Simulation summary

formula, space group, case, functional, remark, result
orthorhombic Li8SnGeO8, Amm2, shear strain of +4.5% between the [010] and [001] directions, evGW@r2SCAN, -, theoretical minimum direct band gap 6.787 eV; 50th-percentile optical transition energy 13.61 eV
orthorhombic Zr3Rh2PdAlIn2, Amm2, (001) in-plane biaxial strain of -2%, r²SCAN, -, electronic DOS in a window of about ±0.2 eV centered on the Fermi energy 0.459 states/eV per atom; direction-averaged in-plane stress σ_ip (positive for tension) -4.171 GPa
HfSnPtSe6, R3, at 1 GPa, HSE06+D3(BJ), -, theoretical E_gap 1.2 eV
monoclinic MgCd2Sn2O5, Cm, -, LDA, doubtful: it includes the strain energy of another functional's geometry, E_form -1.6 eV/atom
PdPt3Si4, P-1, -3% uniaxial strain along [100], HSE06, -, mean atomic volume 15 Å3/atom
TiWAl10, P312, -, PBEsol, -, electronic DOS in a window of about ±0.4 eV centered on the Fermi energy 0.500 states/eV per atom; DOS spin polarization near E_F -4.47 %; G_VRH 70.06 GPa; aggregate Young's modulus Y (VRH) 174.5 GPa; elastic stiffness coefficient c11 191.7 GPa; elastic stiffness coefficient c12 81.80 GPa
CsTlCu2I4, I222, -, r²SCAN, -, mean atomic volume 42 Å3/atom
rhombohedral SrGa2PtO6, R-3, -, PBEsol, -, compression modulus 113 GPa
monoclinic CaInI3, P21/m, -, DD-r2SCANH, -, theoretical E_gap 4.1 eV
Mn2SiGe, P21, -, PBEsol, without LO-TO splitting, highest-frequency Γ mode without LO–TO splitting 451 1/cm
cubic IrAu7, Fm-3m, -, MACE-MPA-0 (machine-learned potential), -, compression modulus 156 GPa
tetragonal Sn2FeTe2F2, P-4m2, -, SevenNet-l3i5 (machine-learned potential), -, mean atomic volume 20 Å3/atom
LaIr2AsSi, I4mm, -, PET-OMat-S (machine-learned potential), -, E_form -0.9 eV/atom
HfAu4, I4/mmm, -, HSE06, -, theoretical E_gap 0.0 eV
Ta3Ni, Pm-3n, -, PET-OMat-S (machine-learned potential), -, mean atomic volume 16 Å3/atom
trigonal PtAl5, P-3m1, -, MACE-MPA-0 (machine-learned potential), -, E_form -0.3 eV/atom
orthorhombic Cu2ZnGaTe4, Aem2, -, HSE06, -, theoretical E_gap 0.0 eV
cubic LuPt2Al, Fm-3m, at the lattice parameters of ScPt2Al, LDA (VWN), -, electronic DOS in a window of about ±0.2 eV centered on the Fermi energy 0.410 states/eV per atom; mean Fermi speed 8.233 10⁵ m/s
trigonal SrLaZn2Si2, P-3m1, (0001) in-plane biaxial strain of +0.75%, sX-LDA, -, electronic DOS in a window of about ±0.2 eV centered on the Fermi energy 0.395 states/eV per atom
rhombohedral Au3CoSn3, R-3, -, HSE06, -, electronic DOS in a window of about ±0.4 eV centered on the Fermi energy 0.328 states/eV per atom; DOS spin polarization near E_F -4.50 %; maximum site-projected spin moment 2.030 μ_B
trigonal NaLi2LuP2, P-3m1, -, HSE06, -, electron band mass 0.44 m₀
SiS2, C2221, -, HISS, -, theoretical E_gap 4.2 eV
monoclinic C2H9N11O8, C2/c, -, rVV10, doubtful: two programs disagree under rVV10, harmonic average of the effective mass of holes over crystal directions 6.344 m₀
monoclinic VPt4Ni3Si4, Pm, -, SevenNet-0 (machine-learned potential), -, compression modulus 188 GPa